First-principles data

zinc-blende MgSe, Sb incorporated on the Mg sublattice, 1-in-27 replacement; r2SCAN meta-GGA; computed largest gap near E_F 1.908 eV; computed E_LUMO − E_HOMO 0.000 eV [measured: undoped MgSe (zincblende, F-43m): band gap = 4.0 eV]
SnGe3O8 [P2/m], neutral Ge vacancy (site 1 of 2), 48-atom cell; TASK; total spin magnetic moment of the cell 4 μ_B; largest on-site spin moment 0.539 μ_B